Simulation summary

CH3C(C)CH2* + O* -> CH3C(C)CH* + OH* on Ru (0001)
functional: rev-vdW-DF2
remark: this method missed its lab check
activation barrier from the separately adsorbed reactants: 1.47 eV

conversion of C6H6* and O* to OH* and cyclic CCHCHCHCHCH* on rhodium (111)
functional: optB88-vdW//rev-vdW-DF2
remark: the same calculation in rev-vdW-DF2 missed its lab check
activation barrier from the separately adsorbed reactants: 1.80 eV

reaction Ir(Cp)* + H* → Ir* + CpH* on Ir(111)
functional: r²SCAN+rVV10//rev-vdW-DF2
remark: the same calculation in rev-vdW-DF2 missed its lab check; the saddle is only one stage's, and another may be higher; DFT didn't follow the whole path
activation barrier from the separately adsorbed reactants: 2.68 eV

elementary step *AlF + *H → *Al + *HF over Mo(321)
functional: r²SCAN+rVV10//rev-vdW-DF2
remark: the same calculation in rev-vdW-DF2 missed its lab check
activation barrier from the separately adsorbed reactants: 2.42 eV